Calculated properties

interstitial H near the interface of SiO2 on the polar faces of Al0.25Ga0.75N, 2.4 Å into the amorphous SiO2 from interface 1, the metal face, (0001), of Al0.25Ga0.75N against SiO2, bonded to 1 O at charge +1, bonded to 1 Al + 1 Si at charge -1, Fermi level at the VBM of Al0.25Ga0.75N, against H2 molecules by DFT-r2SCAN (remark: one site in one model; not checked against measurements) -> formation energy (charge +1) -1.99 eV
bilayer of BiTeBr (Br-Bi-Te from the bottom) on BiTeBr (Te-Bi-Br from the bottom) with its upper layer shifted 7/12 of the cell's long diagonal from AbC CaB stacking, labels start at the bottom plane, capital letters mark anions, AbC AbC stacking sits at 1/3 by r²SCAN+rVV10 (remark: not checked against measurements) -> energy relative to AbC AbC stacking 9.90 meV per unit cell, interlayer spacing between the facing atomic planes 3.078 Å
bare α-Al2O3(0001), reaction SiH(NMe2)3 → SiH(NMe2)2* + NMe2* (dissociative adsorption), in-plane supercell area of 1.37 nm² by r²SCAN+rVV10 (remark: not checked against measurements) -> adsorption energy before reaction (negative if bound) -2.53 eV, reaction energy (from the separated reactants to the product, at the best site found) -3.02 eV
CH3CHI on acac-precovered Rh(111) (1.9 acac/nm²), 1.57 nm² cell, acac: acetylacetonate by rev-vdW-DF2 -> shortest bond from adsorbate C to surface Rh 2.02 Å, shortest bond from adsorbate I to surface Rh 2.60 Å, C-H bond length within the adsorbate 1.10 Å, C-C bond length within the adsorbate 1.51 Å, C-I bond length within the adsorbate 2.29 Å
reaction Hf(CH3O)(MeCp)2(NH3)* → Hf(CH3OH)(MeCp)2(NH2)* on Hf/N-terminated HfN(100) by optB88-vdW//rev-vdW-DF2 (remark: the same calculation in rev-vdW-DF2 missed its lab check; the path's real top is probably higher; only an estimate, as no saddle converged) -> activation barrier from the adsorbed reactant 1.03 eV
aqueous cleavage of the Si-Sb bond of SiH2(OH)-SbH2 (a cluster model of antimony-doped silicon) by HF with H3O⁺, 3 more waters included explicitly, 1 mol dm⁻³ etchant with its components already associated, proceeds associatively by ωB97M-V/SMD//B3LYP-D4 (remark: this method missed its lab check; the change with temperature is unreliable) -> Gibbs energy barrier at 80 °C (largest rise from the reactants or any minimum reached first) 80.6 kJ/mol, log10 of the Eyring rate per bond in s⁻¹ (80 °C, 1 mol/L of preassociated etchant) 0.9
the reaction MoOI2* → MoI2* + O* on Mo/Si-terminated tetragonal MoSi2(110) by r²SCAN+rVV10//rev-vdW-DF2 (remark: the same calculation in rev-vdW-DF2 missed its lab check) -> activation barrier from the adsorbed reactant 1.08 eV
Ni/Si-terminated NiSi(010) slab with Ru substituted for one of its top-layer Si atoms, c > a > b cell setting, Ru does not stay on the site when relaxed by r²SCAN+rVV10 on rescaled rev-vdW-DF2 geometries (remark: the same calculation in rev-vdW-DF2 missed its lab check on pure metals; a host atom moved far off its site) -> substitution energy (Ru taken from solid Ru, Si returned to solid Si) 1.87 eV, segregation energy (from the like site 5.0 Å deep, negative if this site is favored) -0.99 eV
gallium arsenide, point defect N_i, q = 0, C2v by RPBE at r²SCAN's lattice -> bond length N-As (at the defect, 64-site cell, one k-point) 1.815 Å
OH⁻-mediated W–O bond scission in the WO3 model cluster WO2(OH)-OWO2OH in water, microsolvated by 4 additional H2O, c(etchant) = 1 mol/L, bond hydrolysis by ωB97M-V/C-PCM//B3LYP-D4 (remark: this method missed its lab check; includes the metal's uptake of water; the metal may hold too few waters; forms with a further bridge, which can be much lower, were left out) -> Gibbs energy of the transition state relative to the separated reactants (W-O breaks, 25 °C) -133.7 kJ/mol, Gibbs energy of the product complex relative to the separated reactants (25 °C) -137.0 kJ/mol
AlH2(hfac) adsorbed on Al/Cu-terminated η2-CuAl(001) (axes b < c < a), hfac: hexafluoroacetylacetonate by rev-vdW-DF2 -> zero-point energy change on adsorption -0.02 eV, net Bader charge on the adsorbate -1.99 e, work function change on adsorption (one adsorbate per 1.48 nm²) 0.68 eV, highest harmonic wavenumber of the adsorbate 3105 cm-1
hexagonal tantalum disilicide (space group P6_222, hexagonal), yttrium diffusing by the vacancy mechanism, replacing tantalum, with a tantalum-site vacancy as its partner by optB86b-vdW on r²SCAN geometries (remark: not checked against measurements) -> solute-vacancy binding energy (positive if they attract) 0.22 eV